- Si on Hf's site near the interface of amorphous HfO2 on amorphous In3GaZn2O8, 2.5 Å into the amorphous HfO2 from interface 1, at a site bonded to 8 O: hybrid DFT (HSE06) (remark: one site in one model; a metastable level; not converged with the cell's size; this method missed its lab check) trap energy ET − EV for the +1/0 transition, with respect to the a-In3GaZn2O8 valence band 0.74 eV, (+1/0) charge transition level below the CBM of amorphous In3GaZn2O8 1.52 eV, trap energy ET − EV for the +1/0 transition, with respect to the a-HfO2 valence band 1.18 eV, (+1/0) charge transition level below the CBM of amorphous HfO2 4.37 eV
- oxygen vacancy (V_O) close to the interface between amorphous Al2O3 and amorphous In3GaZn2O8, 1.3 Å into the amorphous Al2O3 from interface 1: hybrid DFT (HSE06) (remark: one site in one model; one charge is only metastable; the defect moves or rebonds away from this site; a lower state of another sort isn't counted; a lower structure may be missing; this method missed its lab check) trap energy ET − EV for the +2/+1 transition, with respect to the a-In3GaZn2O8 valence band 4.02 eV, trap energy ET − EV for the +2/0 transition, with respect to the a-In3GaZn2O8 valence band 3.37 eV